Simulation summary

According to r2SCAN+rVV10, La3AuN (Ima2) has a DOS at EF with SOC of 0.65 per eV per atom. According to r2SCAN meta-GGA, HfZr9Al2 (P4/mmm) has a DOS at EF with SOC of 0.94 per eV per atom and a binding energy per atom relative to free atoms (SOC included) of 5.46 eV/atom. At the r2SCAN+rVV10 level, FeZrTe2 (iron zirconium telluride) (No. 53) shows a DOS at EF with SOC of 0.48 per eV per atom. At the r2SCAN meta-GGA level, intermetallic Hf2Ta3Ir (No. 194) shows a DOS at EF with SOC of 0.56 per eV per atom and a binding energy per atom relative to free atoms (SOC included) of 7.26 eV/atom. According to r2SCAN+rVV10, CuReCl6 (C2/m) has a DOS at EF with SOC of 0.22 per eV per atom. At the r2SCAN meta-GGA level, intermetallic Fe2Pt9Ga (No. 123) shows a DOS at EF with SOC of 0.69 per eV per atom. According to r2SCAN meta-GGA, Ag3Au4Ga (I4/mmm) has a DOS at EF with SOC of 0.25 per eV per atom. According to r2SCAN meta-GGA, WPd4Au (Pmmm) has a DOS at EF with SOC of 0.54 per eV per atom.